We ran hybrid DFT (HSE06) on NaPrRuH₆ (sodium praseodymium ruthenium hydride) (No. 129) (remark: doubtful: it includes the strain energy of another functional's geometry) and found that its ΔE vs. F4̄3m order is 33.47 meV per atom. We ran DFT (r2SCAN) on W4MoGe3 (I4/mcm) and found that its formation energy per atom is 0.2 eV atom⁻¹. When the Mn-Ag-Cu compound MnAgCu₂ (No. 166) (at 15 gigapascals) is calculated with SevenNet-l3i5 (machine-learned potential), the mean atomic volume is 13 Å3/atom. We ran DFT-LDA on Hf₂GeSiO₈ (No. 10) (remark: doubtful: it includes the strain energy of another functional's geometry) and found that its formation energy per atom is -3.1 eV atom⁻¹. We ran DFT (r2SCAN) on the Au-Ag-In-Sn compound Au₂AgIn₂Sn (No. 160) (-2.4% biaxial strain parallel to (0001)) (remark: doubtful) and found that its strain energy per atom is 7.046 meV per atom. We ran DFT (PBEsol) on the La-Pt-Au-Cd compound LaPtAuCd₂ (No. 129) and found that its formation energy per atom is -0.5 eV atom⁻¹. When Sn₂GeTeSe₃ (No. 1) (P1 configuration, 46% heteroatomic pairs) is calculated with hybrid DFT (HSE06), the electronic DOS in a window of about ±0.4 eV centered on the Fermi energy is 0.287 states/eV per atom. In experiments on unstrained AlAs (F-43m), the smallest direct gap is 3.1 eV (300 K, at Gamma). We ran rVV10 on wurtzite AlAs (P63mc) (-2% uniaxial strain along [0001]) and found that its theoretical smallest valence-to-conduction band gap at the same k-point is 1.431 eV. We ran hybrid DFT (HSE06) on CsLaPbF₆ (cesium lanthanum lead fluoride) (No. 143) (P3 configuration, 60% heteroatomic pairs) and found that its a is 6.865 Å, its cell parameter along the c axis is 3.846 Å, its mass density is 6.274 g/cc and its avg. NN distance r_NN is 2.478 Å. We ran hybrid DFT (HSE06) on the Al-Ni-Ag compound Al₄Ni₃Ag (No. 115) (+1.6% strain along [001], no Poisson relaxation) and found that its electronic DOS in a window of about ±0.2 eV centered on the Fermi energy is 0.226 states/eV per atom. When Pb2MnReO6 (Fm-3m) is calculated with DFT-LDA (remark: doubtful), the theoretical band gap is 0.0 eV. We ran DFT (r2SCAN) on AgAlSnO₄ (silver aluminum tin oxide) (No. 82) (remark: doubtful: the gap is so narrow that the bands may be inverted) and found that its directional harmonic mean hole mass ⟨1/m_h*⟩⁻¹ is 3.251 m₀. We ran vdW-DF-C09 on TaIrCuIn (F-43m) and found that its polycrystalline shear modulus in the Voigt-Reuss-Hill approximation is 37.87 GPa, its VRH Young's modulus is 107.5 GPa, its stiffness matrix element C11 is 227.2 GPa, its stiffness matrix element C12 is 217.4 GPa and its stiffness matrix element C44 is 103.9 GPa. We ran DFT-LDA on La6GePb2 (Amm2) (on the lattice of La6GeSb2) and found that its electronic DOS in a window of about ±0.2 eV centered on the Fermi energy is 0.934 states/eV per atom. We ran MACE-MPA-0 (machine-learned potential) on CsRbAgAs (cesium rubidium silver arsenide) (No. 11) and found that its bulk modulus is 15 GPa. When SrZrSbAsO₈ (No. 8) is calculated with DFT (PBEsol) (remark: doubtful), the directional harmonic mean hole mass ⟨1/m_h*⟩⁻¹ is 3.899 m₀.